Computed values

1. Li₂Ba₂ZrSe₃S₂ in C2/m: rSCAN (remark: doubtful: it includes the strain energy of another functional's geometry) energy of mixing from Li2Ba2ZrS5 and Li2Ba2ZrSe5 in the C2/m structure 15.31 meV/atom